Formula; Symmetry; Functional; Result
ordered In0.4Al0.4Ga0.2P0.8As0.2; #44; r2SCAN+D3(BJ); "average ε∞ 8.887; direction-averaged n(0) 2.981"
Ag2CdSiS2Se2; Fmm2; PET-OMAD-S (machine-learned potential); B0 61 GPa
Rb3AlGa2O6; #12; MACE-MPA-0 (machine-learned potential); cell volume per atom 13.3 Å³/atom
Ti3Rh3Ni2B; #189; MACE-MPA-0 (machine-learned potential); formation energy from the elements -0.67 eV/atom